Within G₀W₀@HSE06 with spin-orbit coupling, CdIn2GeAs4 in I-42m (start: HSE06) is found to have an energy margin of the class assignment at the G0W0 level of 0.46 eV and an E_inv (G0W0, negative for inverted bands) of 0.46 eV.